First-principles data

## RuPt2NiGe4 (Pm), -4.5% strain applied along the [010] axis
PBEsol results
lattice constant a: 5.628 Å
lattice constant b: 3.416 Å
lattice constant c: 6.255 Å
density: 11.61 g/cm³
mean distance to the nearest neighbour: 2.441 Å
shortest distance from Ru to its first shell of neighbours: 2.478 Å

## WC-type molybdenum monocarbide
SevenNet-l3i5 (machine-learned potential) results
volume: 10.5 Å³/atom

## C15 Pt2La
r²SCAN results
formation energy: -1.17 eV/atom

## Cs4Ge3S3 (Fmm2)
r²SCAN results
density: 3.803 g/cm³
mean distance to the nearest neighbour: 2.835 Å
lattice constant a: 8.946 Å
lattice constant b: 10.39 Å
lattice constant c: 15.89 Å
mean distance from the Ge site to its first shell of neighbours: 2.415 Å

## PbZr3O4F6 (Fm-3m), at p = 4 GPa
PET-OMAD-S (machine-learned potential) results
lowest optical phonon at the zone centre (negative if imaginary): 59.64 cm⁻¹

## MgZnSe2 (R3m), uniaxially strained by +3% along [0001], zero transverse strain
HSE06@PBE results
calculated smallest direct gap: 2.472 eV

## Lu2Co2In (P4/mbm)
PBE results
net magnetic moment: 0.17 μB/atom

## yttrium nickel borocarbide (I4/mmm), -3% strain applied along the [001] axis
PBE results
density of states within about 0.2 eV of the Fermi level: 0.415 states/eV per atom
energy relative to the unstrained cell: 4.973 meV/atom
uniaxial stress, positive in tension: -4.806 GPa